Simulation summary

Q: What does rigid-ion Morse (force field) give for cubic CaSiO3 perovskite [Pm-3m] (-1% uniaxial strain along [001])?
A: The energy relative to the unstrained cell is 0.441 meV/atom and the uniaxial stress, positive in tension is -1.470 GPa.